{"compound": "Cd2AuZn3", "space_group": "R-3m", "system": "+2% biaxial strain in the (0001) plane, other dimensions held", "method": "DFT-PBEsol", "density of states N(E) averaged over approximately EF ± 0.2 eV [states/eV per atom]": 0.249, "mean in-plane stress σ∥ (positive = tensile) [GPa]": 3.359}
{"compound": "Pb2TiTaO6", "space_group": "P4/mmm, no. 123", "method": "DFT (r2SCAN)", "density of states N(E) averaged over approximately EF ± 0.2 eV [states/eV per atom]": 0.248, "spin polarization near the Fermi level [%]": 55.75, "largest local spin magnetic moment μ_spin [Bohr magnetons]": 0.610}
{"compound": "Ga2AlNAs2", "space_group": "P-3m1, no. 164", "system": "constrained to the In2AlNAs2 lattice", "method": "r²SCAN+D3(BJ)", "density of states N(E) averaged over approximately EF ± 0.2 eV [states/eV per atom]": 0.386}
{"compound": "Ge3TeSSe4", "space_group": "P3m1", "method": "r²SCAN+D3(BJ)", "density of states N(E) averaged over approximately EF ± 0.2 eV [states/eV per atom]": 0.262}
{"compound": "CaPdAl2Ge", "space_group": "I4mm, no. 107", "method": "HISS", "density of states N(E) averaged over approximately EF ± 0.2 eV [states/eV per atom]": 0.165}
{"compound": "Sr2PtI", "space_group": "P2_1/m, no. 11", "method": "hybrid DFT (HSE06)", "density of states N(E) averaged over approximately EF ± 0.2 eV [states/eV per atom]": 0.296}
{"compound": "BaCuZn2", "space_group": "Cmcm, no. 63", "method": "rSCAN", "density of states N(E) averaged over approximately EF ± 0.2 eV [states/eV per atom]": 0.458}
{"compound": "MnCu4S5", "space_group": "I-4, no. 82", "method": "hybrid DFT (HSE06)", "density of states N(E) averaged over approximately EF ± 0.2 eV [states/eV per atom]": 0.315, "spin polarization near the Fermi level [%]": 84.46, "largest local spin magnetic moment μ_spin [Bohr magnetons]": 4.006}
{"compound": "Y4Zn3In", "space_group": "R-3m, no. 166", "system": "-1% (11-20) biaxial strain", "method": "DFT-PBEsol", "density of states N(E) averaged over approximately EF ± 0.2 eV [states/eV per atom]": 0.960, "E_strained − E_unstrained [meV per atom]": 2.278, "mean in-plane stress σ∥ (positive = tensile) [GPa]": -1.414}
{"compound": "TiCo3Pt5", "space_group": "Imm2, no. 44", "system": "constrained to the TiCo3Ni5 lattice", "method": "DFT-PBEsol", "density of states N(E) averaged over approximately EF ± 0.2 eV [states/eV per atom]": 0.863}
{"compound": "CeAu2Ga2", "space_group": "I4/mmm", "method": "DFT-PBEsol", "remark": "doubtful", "density of states N(E) averaged over approximately EF ± 0.2 eV [states/eV per atom]": 1.772, "largest local spin magnetic moment μ_spin [Bohr magnetons]": 0.688}
{"compound": "Ge2Te", "space_group": "Cmcm, no. 63", "system": "constrained to the Si2Te lattice", "method": "r²SCAN+rVV10", "density of states N(E) averaged over approximately EF ± 0.2 eV [states/eV per atom]": 0.168}
{"compound": "LiNbPt2", "space_group": "P4/mmm, no. 123", "system": "-1% (001) biaxial strain", "method": "hybrid DFT (HSE06)", "density of states N(E) averaged over approximately EF ± 0.2 eV [states/eV per atom]": 0.400}
{"compound": "Sc2CoAs", "space_group": "Amm2, no. 38", "system": "-1.2% (010) biaxial strain", "method": "WC", "density of states N(E) averaged over approximately EF ± 0.2 eV [states/eV per atom]": 0.782, "⟨vF⟩ [10⁵ m/s]": 2.164}
{"compound": "Y2AsBi", "space_group": "P4/mmm, no. 123", "system": "constrained to the Y2AsSb lattice", "method": "r²SCAN+rVV10", "density of states N(E) averaged over approximately EF ± 0.2 eV [states/eV per atom]": 0.085}
{"compound": "HfSnPtTe6", "space_group": "P3m1, no. 156", "system": "at p = 3 GPa", "method": "TM", "density of states N(E) averaged over approximately EF ± 0.2 eV [states/eV per atom]": 0.368}